AgCa2F8Ga (space group No. 65) by HSE06 -> calculated electronic band gap 4.48 eV
B4NbTa2W (space group No. 38) by r2SCAN -> calculated electronic band gap 0.00 eV
Ag2Ca5Pd2 (space group No. 64) by r2SCAN -> calculated electronic band gap 0.00 eV
olshanskyite (Ca2[B3O3(OH)6](OH)·3H2O) by r2SCAN -> calculated electronic band gap 5.84 eV